Simulation summary

compound  symmetry  system  functional  scattering efficiency of the strongest Raman line between 700 and 1400 cm⁻¹ [10⁻⁹ per cm and steradian]  scattering efficiency of all the Raman lines between 700 and 1400 cm⁻¹, longitudinal ones aside [10⁻⁹ per cm and steradian]  share of the strongest Raman line between 700 and 1400 cm⁻¹ in the spectrum's area [%]  highest vibration at Γ, without the longitudinal shift [cm⁻¹]
MgB4  Pnma  window: 700 1400  LDA  7756.3  23365.0  19  1150
TlV3O9  C2/c  window: 700 1400  r²SCAN  312.7  867.7  14  1012